Formula  Symmetry  Functional  Remark  Hole mass (harmonic mean over directions) [m_e]
GaPOS3  P1, #1  PBEsol  doubtful  1.246